Computed values

Within r²SCAN+rVV10, an Al atom (bonded to 3 N, and to O of the surface) of intact adsorbed Al(NMe2)3 on Ir(111)-(2×2) with 0.25 ML of O in fcc sites (surface coverage 0.98 nm⁻²) is found to have an Al–N bond length of 1.85 angstrom, a d(Al–O_surf) of 1.79 angstrom and a height above the topmost non-hydrogen atom of the adsorbate-free surface of 1.9 angstrom.